Simulation summary

| formula | symmetry | system | functional | remark | result | expt. |
|---|---|---|---|---|---|---|
| gaseous AsI2 | - | name: arsenic diiodide | r2SCAN-D4//ωB97X-D3(BJ) | not checked against measurements; probably a little low, as the bonds to iodine come out too short | E(neutral) − E(anion) with both at the neutral equilibrium geometry 1.75 eV | - |
| Mo | Im-3m | Mg on Mo's site at the ⟨100⟩ edge dislocation, Burgers vector ⟨100⟩, line along ⟨011⟩, glide plane (011), one defect per 8.9 Å of line | r2SCAN on PBEsol geometries | this method missed its lab check in other metals | defect–dislocation binding energy, positive for attraction 0.92 eV | - |
| gaseous TaCl3(OH) | - | name: trichloro(hydroxo)tantalum | binary-encounter-Bethe (BEB) theory on Hartree-Fock orbitals with an ωB97M-V threshold | not checked against measurements; Hartree-Fock's electronic state may differ from DFT's | total electron ionization cross section at 8 eV 0.0429 Å²; total electron ionization cross section at 10 eV 0.261 Å²; total electron ionization cross section at 12 eV 0.457 Å²; total electron ionization cross section at 15 eV 1.63 Å²; total electron ionization cross section at 20 eV 5.20 Å²; total electron ionization cross section at 30 eV 9.93 Å² | - |
| HfO2 in the monoclinic P21/c phase with cation-site fractions of 12.5% Y and 6.25% Si and a compensating O-site vacancy fraction of 3.12% | - | stress-free, one quasi-random Hf26Y4Si2O62 cell | r2SCAN+rVV10 | not checked against measurements | smallest pseudocubic lattice constant 5.186 angstrom; intermediate-length cell edge in the pseudocubic setting 5.188 angstrom; longest pseudocubic lattice parameter 5.268 angstrom | - |
| the gas-phase dissociative electron attachment e⁻ + AlMe3(C2H4) → AlMe2(C2H4) + CH3⁻ | - | - | r2SCAN-D4//ωB97X-D3(BJ) | not checked against measurements | minimum energy thermochemically required for the reaction at 0 K 2.45 eV | - |
| Si2N2O | Cmc21 | vacancy of O next to a vacancy of Si, charge -3, spin 1/2, about C1 symmetry, nucleus: N with 3 Si at 1.72 to 1.75 Å, 1.75 Å from the atom with the most spin | r2SCAN on HSE06 geometries | - | CQ(¹⁴N) -2.20 MHz; net spin within the atom's Voronoi cell 0.064 electrons | - |
| dissociative attachment process e + NbO2(OH) → O + NbO(OH)⁻ in the gas phase | - | - | ωB97M-V//ωB97X-D3(BJ) | not checked against measurements; a ground state's spin is unsure | minimum energy thermochemically required for the reaction at 0 K 5.62 eV | - |
| amorphous In-Ga-Zn oxide (In:Ga:Zn = 3:1:2) | - | O atom (neighbours Zn at 2.01 Å (which has 5 O), In at 2.06 Å (4 O), In at 2.10 Å (6 O); 2.47 Å from the defect) at an O vacancy holding one H (charge +1; as H on metal; the missing O was bonded to 3 In and 1 Zn; nearest metals Zn at 1.8 Å, In at 2.1 Å, In at 2.5 Å, In at 2.6 Å and Zn at 3.6 Å) | HSE06 on r2SCAN geometries | such values missed their lab check; a learned potential made the glass | ¹⁷O quadrupolar coupling constant C_Q 4.47 MHz; EFG tensor asymmetry 0.47 | - |
| •N=Si2 center near the interface of Si3N4 on Si(001) | - | 1.4 Å into the amorphous Si3N4 from interface 2 | DFT-HSE06 | one site in one model; one charge is only metastable; the glass itself may hold the carrier; this method missed its lab check | (0/-1) charge transition level above the Si VBM -0.32 eV | - |
| m-hafnium oxide | - | H interstitial next to Si substituting for Hf, charge 0, spin 1/2, about C1 symmetry | r2SCAN on HSE06 geometries | this charge is never the stable one | integrated spin density summed over all H sites 0.23 electrons; integrated spin density summed over all Hf sites 0.03 electrons; integrated spin density summed over all O sites 0.36 electrons; integrated spin density summed over all Si sites 0.38 electrons | - |
| gas-phase dissociative electron attachment e⁻ + SbCl2(NHMe) → SbCl(NHMe) + Cl⁻ | - | - | CCSD(T)//ωB97X-D3(BJ) | not checked against measurements | minimum energy thermochemically required for the reaction at 0 K -0.02 eV | - |
| the reaction CH3CH2CH2C* → CH3CH2CHC* + H* on Pt(111) | - | - | rev-vdW-DF2 | not checked against measurements | reaction energy at infinite separation of the adsorbed species 0.13 eV | - |
| (-111) surface of β-ZrF4 | - | reaction Zr(acac)2* + 2 F* → Zr vacancy + ZrF2(acac)2(g) at a top Zr atom (originally bonded to 6 F), 1.80 nm² cell | r2SCAN+rVV10 | not checked against measurements | energy to desorb the etch product 2.71 eV | - |
| aqueous-phase Si–O bond scission in the SiO2 cluster model Si(OH)2F-OSi(OH)3 by HF in the presence of H3PO4 | - | 3 further explicit waters, etchant at 1 mol/L, its parts already together, associative path | LC-ωPBE-D3(BJ)/SMD//B3LYP-D4 | this method missed its lab check; the change with temperature is unreliable | log10 k (Eyring, per bond, k in s⁻¹, 80 °C, 1 M preassociated etchant) 3.7; log10 k (Eyring, per bond, k in s⁻¹, 160 °C, 1 M preassociated etchant) 3.0 | - |
| the gas-phase reaction CH3CH2NHCH3 → CH3NH2 + C2H4 | - | - | optB88-vdW//PBE0-D3(BJ) | not checked against measurements | molar reaction enthalpy at 298 K 77.6 kJ/mol | - |
| fluorite-type cobalt disilicide | No. 225 | - | DFT-r2SCAN | - | lattice parameter a 5.316 angstrom | a = 5.365 Å (cubic) |
| gas-phase reaction BiH2(OtBu) → BiH2(OH) + Me2C=CH2 | - | - | PBE0-D3(BJ) | - | magnitude of the imaginary frequency at the transition state 1689 cm^-1; breaking C-H bond length in the transition state 1.407 angstrom; breaking O-C bond length in the transition state 1.892 angstrom; dTS(O-H), forming bond 1.211 angstrom | - |
| SiClI3(a) → SiClI2(a) + I(a) on the Si-terminated (10-12) face of TaSi2 | - | - | r2SCAN+rVV10//rev-vdW-DF2 | the same calculation in rev-vdW-DF2 missed its lab check | ETS − EIS, with the adsorbed reactant as initial state 0.21 eV; saddle-point energy with respect to the gaseous reactant -0.48 eV | - |
| c-boron nitride | - | N vacancy defect next to Si substituting for B, charge -2, atom: N with 3 B at 1.52 to 1.53 Å and 1 Si at 2.04 Å, 2.0 Å from the defect | PBEsol ΔSCF on r2SCAN geometries | such values missed their lab check | ΔEB(N 1s) relative to the perfect crystal -2.36 eV | - |
| bare (100) face of TiN | - | reaction Ru(tmm)(CO)3 → RuC7H6O3* (in which its C bonds to the surface's N; Ru(tmm)(CO)3 = tricarbonyl(trimethylenemethane)ruthenium), 1.16 nm² cell | RPBE//r2SCAN+rVV10 | r2SCAN+rVV10 missed its lab check on barriers | activation energy Ea referenced to the adsorbed state 0.73 eV; transition-state level, with the zero of energy at the separated reactants 1.35 eV | - |
| low quartz (silica) | - | C interstitial, charge 0, atom: C with 1 O at 1.24 Å and 2 Si at 1.87 Å, part of the defect | DFT-r2SCAN | - | QTAIM atomic charge of C in the ground state -0.33 e | - |
| 180-degree domain wall lying in (010) in ferroelectric Pca21 Hf0.5Zr0.5O2 | - | with the tetragonal pattern kept and the polar layers in register, cations ordered in planes that alternate along c | HSE06 on r2SCAN+rVV10 geometries | not checked against measurements | theoretical band gap (of a single domain, on the supercell's k-mesh) 5.62 eV; theoretical band gap (with the walls, on the supercell's k-mesh) 5.55 eV; valence band maximum referenced to the monodomain VBM 0.09 eV; conduction band edge energy referenced to the single-domain conduction band edge 0.02 eV | - |
| Cu–Pt pair (neutral atoms, isolated) | - | lowest electronic state found, classical scattering by the repulsive part of the potential, by centre-of-mass energy | scalar-relativistic PBE0 | not checked against measurements | transport cross-section σtr at E = 100 eV 4.37 Å²; transport cross-section σtr at E = 300 eV 2.83 Å²; transport cross-section σtr at E = 1000 eV 1.63 Å²; transport cross-section σtr at E = 3000 eV 0.922 Å² | - |
| a-InGaZnO (In:Ga:Zn = 3:1:1) | - | O vacancy (charge +1; the missing O was bonded to 4 In; nearest metals In at 2.1 Å, In at 2.2 Å, In at 2.6 Å, In at 2.6 Å and In at 3.7 Å) | DFT-HSE06 | not checked against measurements; a learned potential made the glass; it may ionize in a larger cell | E(q) − [E(q+1) + E(q−1)]/2 (positive means charge state q is never stable) 0.62 eV | - |